| formula | case | method | θ of ejected AlBr3 (from the normal, on clearing the surface) [deg] | E_∥ of AlBr3 as it clears the surface [eV] | kinetic energy of AlBr3 in its center-of-mass frame as it clears the surface [eV] | lattice kinetic energy as the departing AlBr3 clears the slab [eV] | displacement of the most displaced slab atom as the departing AlBr3 clears the surface [Å] |
|---|---|---|---|---|---|---|---|
| initially clean Al(110) with 8.9 Br atoms added per nm² | recoil ejection of AlBr2 from the surface, 0.90 nm² cell, 0 K, one simulation of a 2.983 eV kick along the outward normal to the whole AlBr2 unit, which is anchored by 2 Al-Br bonds and whose Al sits 1.16 Å below the top atom | r²SCAN molecular dynamics | 26 | 0.03 | 0.51 | 0.80 | 0.64 |